First-principles data

revPBE+D3 gives rhombohedral Bi in R-3m a longitudinal speed of sound of 2.64 km/s, a transverse speed of sound of 1.45 km/s and a Debye temperature of 142 K. Experiment gives it a longitudinal speed of sound of 2.18 km/s (plate (bulk) velocity), a transverse speed of sound of 1.1 km/s (293 K, isotropic solid) and a Debye temperature of 118 K (calorimetric, low-temperature limit).
r2SCAN predicts that Y3Ga5O12 in Ia-3d has a longitudinal speed of sound of 7.13 km/s, a transverse speed of sound of 3.93 km/s and a Debye temperature of 575 K. Measurements on it find a Debye temperature of 584.5 K (garnet).
PBE gives sodium bromate in P2_13 a longitudinal speed of sound of 3.76 km/s, a transverse speed of sound of 2.18 km/s and a Debye temperature of 286 K. In experiments on it, the longitudinal speed of sound is 3.954 km/s (cubic, single crystal, 298 K, Hill average of single-crystal constants, adiabatic, ultrasonic pulse), the transverse speed of sound is 2.236 km/s (cubic, single crystal, 300 K, Hill average of single-crystal constants, adiabatic, ultrasonic pulse) and the Debye temperature is 217 K (from elastic constants, BrO3 counted as one unit).
rVV10 gives zinc-blende aluminum phosphide a longitudinal speed of sound of 7.98 km/s, a transverse speed of sound of 4.59 km/s and a Debye temperature of 545 K. In the lab, AlP (F-43m) shows a Debye temperature of 687 K (300 K).